DFT results

Within HSE, substitutional Zn next to Ni at an interstitial site in Si-I (charge state -1, total spin 1/2, point group approx. Cs) is found to have a net spin on all the Ni atoms of 0.39 electrons, a net spin on all the Si atoms of 0.52 electrons and a net spin on all the Zn atoms of 0.09 electrons.